Calculated properties

crystal; case; functional; remark; result
surface decomposition of AlCl3I* to AlCl2I* + Cl* on the Al termination of θ-CuAl2(001); -; rev-vdW-DF2; -; "Al-Cl distance in the transition state (breaking bond) 3.90 Å; magnitude of the transition state's imaginary frequency (rigid slab) 44 cm-1; net Bader charge on the adsorbate in the transition state -1.86 e; zero-point correction to the forward barrier 0.00 eV"
clean molybdenum (110) surface; "reaction [C5H7O2]* + Mo(C6H6)2 → [C5H7O2]Mo(C6H6)* + C6H6 at a full inhibitor layer of acetylacetone (enol) (bound by Hacac → C5H7O2* + ½ H2; 3.3 per nm²), 1.54 nm² cell"; rev-vdW-DF2//r2SCAN+rVV10; "not checked against measurements; a structure isn't fully relaxed; the separated products may be too high"; reaction energy (from the separated reactants to the separated products) 1.91 eV
the gas-phase oxidative addition RhCl(CO)2 + Si2H6 → Rh(SiH3)2Cl(CO)2; -; ωB97M-V//ωB97X-D3(BJ); this method missed its lab check on transition metals' reaction enthalpies; "reaction enthalpy at 298 K -130.9 kJ/mol; Gibbs energy of reaction at 100 °C and 1 bar -65.5 kJ/mol; Gibbs energy of reaction at 200 °C and 1 bar -47.3 kJ/mol; Gibbs energy of reaction at 300 °C and 1 bar -29.2 kJ/mol; Gibbs energy of reaction at 400 °C and 1 bar -11.2 kJ/mol"
K–Ba pair (neutral atoms, isolated); lowest electronic state found, relative to the separate atoms; scalar-relativistic Hartree-Fock; not checked against measurements; "interaction energy (2 Å apart) 10.40 eV; interaction energy (2.2 Å apart) 6.300 eV; interaction energy (2.4 Å apart) 3.969 eV; interaction energy (2.6 Å apart) 2.629 eV; interaction energy (2.8 Å apart) 1.820 eV; interaction energy (3 Å apart) 1.295 eV"
a Si dangling bond (backed by three Si) with added Cl near the interface of nitrided SiO2 on Si(001); 1.4 Å into the Si from interface 1; r2SCAN meta-GGA; "one site in one model; the site was built around H, so may be tight; a lower structure may be missing; not checked against measurements"; "binding energy (positive if bound) relative to a free Cl atom (charge 0 before and after) 3.88 eV; binding energy (positive if bound) relative to a free Cl atom (Fermi level at the VBM of Si) 3.88 eV; binding energy (positive if bound) relative to a free Cl atom (Fermi level at mid-gap of Si) 3.88 eV; binding energy (positive if bound) relative to a free Cl atom (Fermi level at the CBM of Si) 3.69 eV"
the gas-phase abstraction Ru(C6H6)(chd) + CH3 → Ru(cyclo[CH2CHCHCHCHCH])(C6H6) + CH4; chd: 1,3-cyclohexadiene; ωB97X-D3(BJ); -; "activation entropy at 298 K and 1 bar (from separated reactants, doublet path) -147.8 J/(mol K); zero-point contribution to the activation enthalpy (from separated reactants, doublet path) -3.1 kJ/mol"
clean copper (111) surface; "H2 adsorbed on a full inhibitor layer of HCOOH (bound by HCOOH → CHO2* + ½ H2; 6.7 per nm²), 1.48 nm² cell, gas at 10 Pa"; transition-state theory on r2SCAN+rVV10; this method missed its lab check on layers' densities and losses; log10 of the equilibrium fractional coverage by the intact molecule, ignoring reactions (250 °C) -8.1
(101) face of α-cristobalite (SiO2) bearing 4.9 single silanol groups per square nanometer; reaction OH* + BuSH → SBu* + H2O (BuSH = butanethiol), 1.63 nm² cell; r2SCAN+rVV10; "not checked against measurements; the gaseous product is hardly bound there"; reaction energy (from the separated reactants to the adsorbed products) 0.38 eV